First-principles data

Calculations on IrNiSi4Ti2 (Pm, no. 6) with GGA-PBEsol yield a DOS within ~0.2 eV of E_F of 0.469 states/eV per atom.
With GGA-PBEsol, we obtain for ordered Si0.5Sn0.5 (Cm, no. 8) ((001) in-plane biaxial strain of -0.75%) a DOS within ~0.2 eV of E_F of 0.081 states/eV per atom, an elastic strain energy of 1.103 meV/atom and an average in-plane stress (tensile positive) of -0.862 GPa.
Calculations on CaCdGe (P-62m, no. 189) with r²SCAN (remark: doubtful) yield a DOS within ~0.2 eV of E_F of 0.052 states/eV per atom.
Calculations on AlLa2PtSn2 (Imm2, no. 44) ((001) in-plane biaxial strain of +2.4%) with rev-vdW-DF2 yield a DOS within ~0.2 eV of E_F of 0.698 states/eV per atom, an elastic strain energy of 9.899 meV/atom and an average in-plane stress (tensile positive) of 2.352 GPa.